Computed values

## Fe6 Mo1 Ti2 (space group No. 166), (11-23) surface plane
r2SCAN meta-GGA results
surface energy: 2.66 J/m²

## Cr1 Ru2 (space group No. 63)
r2SCAN meta-GGA results
largest atomic moment: 2.19 μB
magnetisation: 0.00 T
size of the spin polarisation at Fermi level: 0.00 %
lead of parallel spins over the best other order: -81 meV per magnetic atom